First-principles data

PBE run on YScTaNbO8 (P2) finished: enthalpy of mixing ΔH_mix from the P2 end members YScTa2O8 and YScNb2O8 = 1.027 meV per atom